DFT results

Q: What does HSE06 give for a sheet of In2Si2TeS5 (remark: doubtful: the cell and its end members may not have kept one structure)?
A: The alloy formation energy referenced to the corresponding InSiTe3 and InSiS3 sheets is 14.15 meV atom⁻¹.